DFT results

Calculations on rhombohedral Sc2O3 (R-3c) with AMSET without the carriers' screening of phonons (r2SCAN's bands fitted to HSE06's, with spin-orbit coupling) yield a relative contribution of polar optical phonons to hole scattering in the pure crystal at 600 K of 89 %, a ratio of the maximum p-type power factor along the best axis to the worst-axis power factor at the same carrier concentration (AMSET, 600 K) of 1.8, a doping-optimised p-type AMSET power factor along the most favourable axis at 600 K of 7.7 μW/(cm K²), a hole conductivity σp from AMSET (10¹⁹ holes/cm³, 600 K) of 1 S/cm and a μh (p = 10¹⁹ cm⁻³, 600 K, AMSET) of 1 cm² V⁻¹ s⁻¹.
With r2SCAN meta-GGA, we obtain for a (01-12)-oriented rhombohedral In3Te2 surface (R-3m) a work function of 4.27 eV.
Calculations on Cu2CdIn2Se5 (Cm) with r2SCAN meta-GGA (remark: without scattering by electrons) yield a κL along a at 300 K (BTE, r2SCAN) of 4.77 W/mK, a κ_lat,b (300 K, BTE, r2SCAN) of 5.15 W/mK, a lattice thermal conductivity along [001] at 300 K obtained by solving the BTE with r2SCAN force constants of 4.61 W/mK, an average lattice thermal conductivity κL at 300 K without isotope scattering (Boltzmann transport equation, r2SCAN) of 4.87 W/mK and a r2SCAN-BTE phonon thermal conductivity at 300 K, maximised over all directions of 5.15 W/mK.
Calculations on orthorhombic CeVO4F (Pnma) with r2SCAN+U yield a G-modulus of 35 GPa and an E of 93 GPa.
Calculations on tetragonal Hf2ZrGeO8 (I-42m) with r2SCAN meta-GGA (remark: without LO-TO splitting) yield a highest optical phonon frequency at Γ of 768 cm⁻¹.
Calculations on B20 RhSi with r2SCAN, with independent particles yield a k (film, λ = 365 nm) of 2.11 and a real part of the film's complex refractive index at 365 nm of 3.01.
With r2SCAN meta-GGA, we obtain for orthorhombic Sr2ZnS3 (Pnma) a static relative permittivity of 11.9.
With Boltzmann equation in r2SCAN+U, we obtain for triclinic La4MgMo2O12 (P-1) (remark: without scattering by spins) a ratio of κph along the most conductive direction to that along the least conductive (300 K, Boltzmann equation, r²SCAN+U) of 1.40, a minimum over directions of the lattice thermal conductivity κl at 300 K from Boltzmann transport using r2SCAN with a Hubbard U correction of 1.91 W/mK, an average lattice thermal conductivity at 300 K from the Boltzmann transport equation with r2SCAN+U of 2.38 W/mK and an average lattice thermal conductivity at 300 K for a grain size of 50 nm (r2SCAN+U) of 1.6 W/mK.
With r2SCAN meta-GGA, we obtain for orthorhombic KCuTiSe3 (Cmcm) an incompressibility of 38 GPa.
Calculations on orthorhombic Y3Cu4Si4 (Immm) with r2SCAN meta-GGA yield a magnetic moment per atom of 0.00 μ_B/atom.
Calculations on orthorhombic VNiGe (Pnma) with r2SCAN meta-GGA yield a magnetic moment per atom of 0.00 μ_B/atom.
Calculations on tetragonal Mg2Ga5 (I4/mmm) with r2SCAN, with independent particles yield a k (film, λ = 193 nm) of 2.17 and a real part of the film's complex refractive index at 193 nm of 0.35.